Simulation summary

Task: estimate the LDA result for Zr₂Ag₂InSn₃ (#69) (remark: doubtful: it includes the strain energy of another functional's geometry).
Answer: energy of mixing from ZrAgIn2 and ZrAgSn2 in the P4/mmm structure -6.630 meV/atom